compound, space group, case, method, remark, result
AlPO4, "I-4, No. 82", "+2.4% [110] uniaxial strain, lateral dimensions fixed", AM05, doubtful, direction-averaged hole mass m_h (harmonic mean) 9.181 m_e
ordered Zr0.25Ti0.75O2, "Cmmm, No. 65", [100]–[010] shear strain: +4.5%, r2SCAN+D3(BJ)-ATM, -, direction-averaged hole mass m_h (harmonic mean) 2.935 m_e; strain energy E_s 3.117 meV atom⁻¹; σ_shear 2.059 GPa
Se5S, "P1, No. 1", "+2% [001] uniaxial strain, lateral dimensions fixed", rev-vdW-DF2, -, direction-averaged hole mass m_h (harmonic mean) 0.325 m_e; strain energy E_s 2.215 meV atom⁻¹; uniaxial stress (tension positive) 1.479 GPa
Sn3HfF10, "Pmmm, No. 47", -, GLLB-SC, doubtful, direction-averaged hole mass m_h (harmonic mean) 2.442 m_e
YSc2Al3N6, "C2/m, No. 12", -, DFT (PBEsol), -, direction-averaged hole mass m_h (harmonic mean) 0.469 m_e; polycrystalline shear modulus in the Voigt-Reuss-Hill approximation 142.7 GPa; isotropic Young's modulus in the Voigt–Reuss–Hill (VRH) scheme 349.0 GPa; Poisson's ratio (Voigt–Reuss–Hill average) 0.223; longitudinal acoustic velocity (polycrystalline average) 9.374 km s⁻¹
W3MoS8, Imm2, -2% uniaxial strain along [100], PBE+D3(BJ), -, direction-averaged hole mass m_h (harmonic mean) 0.687 m_e; strain energy E_s 5.568 meV atom⁻¹; uniaxial stress (tension positive) -5.117 GPa
WMo3S2Se6, Cm, -, GFN1-xTB (tight binding), doubtful: it relaxed to a cell whose proportions differ from the given one's by over 8%, direction-averaged hole mass m_h (harmonic mean) 0.895 m_e
Cs2K3CuO2Te, "P-4m2, No. 115", -, DFT (r2SCAN), doubtful, direction-averaged hole mass m_h (harmonic mean) 2.262 m_e
ZrSiC2, P63mc, -, DFT (r2SCAN), -, direction-averaged hole mass m_h (harmonic mean) 0.292 m_e
matlockite (PbFCl), -, "+3% (001) biaxial strain, out-of-plane dimension fixed", WC, -, direction-averaged hole mass m_h (harmonic mean) 1.389 m_e
ordered Cd0.5Zn0.5Te, "P3m1, No. 156", -, DFT (r2SCAN), -, direction-averaged hole mass m_h (harmonic mean) 0.250 m_e
Cd3Zn3SSe5, "P3m1, No. 156", -, DFT (PBEsol), -, direction-averaged hole mass m_h (harmonic mean) 0.243 m_e
Zn2SnSiO6, "R3, No. 146", -, DFT (r2SCAN), doubtful, direction-averaged hole mass m_h (harmonic mean) 2.131 m_e
Pb2HfSnO6, "P4mm, No. 99", lattice parameters set to Pb2TiSnO6 values, RPBE, -, direction-averaged hole mass m_h (harmonic mean) 0.727 m_e
WMo3Te8, Imm2, -2.4% uniaxial strain along [010], DFT-LDA, -, direction-averaged hole mass m_h (harmonic mean) 1.203 m_e
CuAu-ordered GaAs0.5P0.5, -, -, PW91, -, direction-averaged hole mass m_h (harmonic mean) 0.118 m_e
NaAgCl2, P3m1, -, DFT (PBE), doubtful, direction-averaged hole mass m_h (harmonic mean) 1.146 m_e
ordered Ge0.5Si0.5O2, "F-43m, No. 216", -, DFT-LDA, doubtful, direction-averaged hole mass m_h (harmonic mean) 1.534 m_e
ZrCl4, "P2/c, No. 13", -3% axial strain in the [100] direction, DFT-LDA, doubtful, direction-averaged hole mass m_h (harmonic mean) 1.781 m_e
GaVO4, "Cmmm, No. 65", -, DFT (r2SCAN), -, direction-averaged hole mass m_h (harmonic mean) 1.751 m_e
Cs2Cu2TiSe4, "P4_2/mcm, No. 132", -, DFT (r2SCAN), -, direction-averaged hole mass m_h (harmonic mean) 0.971 m_e
LaYNb2O8, "C2, No. 5", [001]–[010] shear strain: +3.38%, DFT (PBE), doubtful, direction-averaged hole mass m_h (harmonic mean) 1.808 m_e
SrBi2O4, -, sheet, DFT (PBE), -, direction-averaged hole mass m_h (harmonic mean) 2.574 m_e
HfSnSi2O8, Pm, "+3% biaxial strain in the (001) plane, other dimensions held", AM05, -, direction-averaged hole mass m_h (harmonic mean) 1.784 m_e
LiAsSe2, "C2/m, No. 12", -, DFT (r2SCAN), -, direction-averaged hole mass m_h (harmonic mean) 0.353 m_e; total energy with respect to the Cc structure 18.36 meV atom⁻¹
Al3PAsSb, "P3m1, No. 156", -, DFT (PBE), -, direction-averaged hole mass m_h (harmonic mean) 0.243 m_e; polycrystalline shear modulus in the Voigt-Reuss-Hill approximation 36.91 GPa; isotropic Young's modulus in the Voigt–Reuss–Hill (VRH) scheme 92.70 GPa; elastic stiffness constant C11 117.7 GPa; elastic stiffness constant C12 37.54 GPa
CuPt-ordered InAlP2, R3m, -, DFT-LDA, -, direction-averaged hole mass m_h (harmonic mean) 0.242 m_e
cubic HfO2, -, -, revPBE, -, direction-averaged hole mass m_h (harmonic mean) 0.741 m_e
PAsO4, Pnma, -, PBE+D3(BJ), -, direction-averaged hole mass m_h (harmonic mean) 3.139 m_e
YGe2NbO8, "I-4, No. 82", +2% axial strain in the [100] direction, DFT (PBEsol), doubtful, direction-averaged hole mass m_h (harmonic mean) 1.356 m_e
YScAlN3, "C2/m, No. 12", -, PW91, -, direction-averaged hole mass m_h (harmonic mean) 0.393 m_e
Al2TeSe, R3m, -, DFT-LDA, -, direction-averaged hole mass m_h (harmonic mean) 0.306 m_e; polycrystalline shear modulus in the Voigt-Reuss-Hill approximation 16.79 GPa; isotropic Young's modulus in the Voigt–Reuss–Hill (VRH) scheme 42.17 GPa; elastic stiffness constant C11 86.94 GPa; elastic stiffness constant C12 22.45 GPa